Calculated properties

Formula & Space group & Theory & Remark & TiC–NbC mixing energy (Fm$\bar{3}$m endmembers as reference) [meV per atom] \\
\hline
NbTiC$_{2}$ & P4/mmm & DFT-PBE & doubtful: it includes the strain energy of another functional's geometry & -25.70 \\